Crystal; Case; Theory; Remark; Result
Zr(OH)3-NHZr(OH)3 + HF2⁻ reaction in water (Zr–N cleavage, cluster model of an oxidized Zr nitride surface); with 3 extra explicit water molecules and 1 M etchant, route where the new group first attaches to the metal; LC-ωPBE-D3(BJ)/SMD//B3LYP-D4; "this method missed its lab check; the change with temperature is unreliable; the metal has fewer neighbors than in many solids, so may react far more easily than its film; the metal may hold too few waters; ωB97M-V's barriers on metals are below measured ones; forms with a further bridge, which can be much lower, were left out"; log10(k_Eyring/s⁻¹) per bond at 80 °C with 1 mol/L etchant 2.3
Si-Si bond of SiF2-Si on an edge of an H-terminated ten-atom silicon cluster (a (100) surface model), oxidized by H2O2 in the presence of HF in water; 3 extra explicit H2O, preassociated etchant at 1 mol/L, multistep oxidation; PBE0-D3(BJ)/SMD//B3LYP-D4; "this method missed its lab check; the change with temperature is unreliable"; log10 of the pseudo-first-order Eyring rate constant per bond in s⁻¹ at 80 °C and 1 mol/L preassociated etchant 4.1